First-principles data

At the ωB97X-D3(BJ) level, gaseous InCl(NEtMe)⁻ (singlet, anion of: chloro(ethylmethylamido)indium) shows a zero-point energy correction of 2.981 eV. At the ωB97X-D3(BJ) level, gaseous GeH(GeH3)⁻ (doublet, anion of: (germyl)hydridogermanium) shows a zero-point energy correction of 0.759 eV, a lowest normal-mode frequency (harmonic) of 158 cm-1 and a highest normal-mode frequency (harmonic) of 2008 cm-1. According to ωB97X-D3(BJ), gaseous HfCl4(py)⁻ (doublet, anion of: tetrachloro(pyridine)hafnium) has a zero-point energy correction of 2.528 eV. According to ωB97X-D3(BJ), gaseous HfCp(NH2)2 (name: diamido(cyclopentadienyl)hafnium) has a zero-point energy correction of 3.614 eV. At the ωB97X-D3(BJ) level, gaseous Co(OMe)⁺ (quartet, cation of: methoxocobalt) shows a zero-point energy correction of 1.115 eV, a lowest normal-mode frequency (harmonic) of 93 cm-1 and a highest normal-mode frequency (harmonic) of 3150 cm-1. According to ωB97X-D3(BJ), gaseous AlH2(NMe2)⁻ (doublet, anion of: (dimethylamido)dihydridoaluminium) (remark: the ion is at best metastable) has a zero-point energy correction of 2.539 eV. According to ωB97X-D3(BJ), gaseous TaH2⁺ (triplet, cation of: tantalum dihydride) has a zero-point energy correction of 0.291 eV. At the ωB97X-D3(BJ) level, gaseous SiH(OH)⁺ (doublet, cation of: hydrido(hydroxo)silicon) shows a zero-point energy correction of 0.547 eV. At the ωB97X-D3(BJ) level, gaseous SeH(vinyl)⁻ (doublet, anion of: hydrido(vinyl)selenium) (remark: the ion is at best metastable) shows a zero-point energy correction of 1.209 eV, a lowest normal-mode frequency (harmonic) of 66 cm-1 and a highest normal-mode frequency (harmonic) of 3108 cm-1. At the ωB97X-D3(BJ) level, gaseous Re(O)Me⁺ (quartet, cation of: methyloxorhenium) (remark: a ground state's spin is unsure) shows a zero-point energy correction of 1.018 eV, a lowest normal-mode frequency (harmonic) of 113 cm-1 and a highest normal-mode frequency (harmonic) of 3178 cm-1. At the ωB97X-D3(BJ) level, gaseous GaBr3⁺ (doublet, cation of: gallium tribromide) shows a zero-point energy correction of 0.074 eV. According to ωB97X-D3(BJ), gaseous Si(OMe)3(OiPr)⁺ (doublet, cation of: isopropoxytrimethoxysilane) has a zero-point energy correction of 6.174 eV.